DFT-r2SCAN run on ZnSiN2 [R-3m], Al substituting for Zn, 1 in 7 finished: calculated widest band gap in the vicinity of the Fermi level = 2.830 eV, calculated occupied-unoccupied gap = 0.000 eV